Calculated properties

AuScTe2 (space group R-3m) by GGA-PBEsol -> theoretical smallest direct gap 0.710 eV
AgLa2Rh2 (space group P2/m) by HISS -> volume 23.9 Å³/atom
In4AsBi3 (space group P-43m) by HSE (remark: without LO-TO splitting) -> top optical phonon 185 cm-1
SnCl3 (space group C2/m) by r2SCAN+D3(BJ) -> shortest distance from Cl to its first shell of neighbours 2.311 Å, longest distance from Cl to its first shell of neighbours 2.319 Å